First-principles data

We ran CCSD(T)-corrected RPA+rSE//r2SCAN+rVV10 on MeOH adsorbed on α-cristobalite SiO2(101) with 4.9 single silanols per nm² (coverage 0.61 per nm², intact) (remark: this method missed its lab check) and found that its adsorption energy, negative when adsorption is favourable is -0.77 eV.
When SiMe3(NHSiMe3) adsorbed on hydroxylated monoclinic HfO2(-111), with 2.3 terminal OH and 2.3 bridging OH per nm² (coverage 0.76 per nm², intact) is calculated with rev-vdW-DF2//r2SCAN+rVV10 (remark: not checked against measurements), the adsorption energy, negative when adsorption is favourable is -1.00 eV.
When EtSH adsorbed on Si(100)-(2×1), with one OH and one H on each dimer, and every OH on the same side of the row (coverage 0.85 per nm², intact) is calculated with HSE06-D3//r2SCAN+rVV10 (remark: not checked against measurements), the adsorption energy, negative when adsorption is favourable is -0.59 eV.
We ran RPBE//rev-vdW-DF2 on C2H6 adsorbed on Ru(0001) precovered with 11.8 O per nm² (1.02 nm² cell) (remark: the same calculation in rev-vdW-DF2 missed its lab check on clean surfaces) and found that its surface binding energy of the adsorbate, Eb (negative if bound) is 0.15 eV and its change in E_ads with respect to the pristine surface (positive = less strongly bound) is -0.11 eV.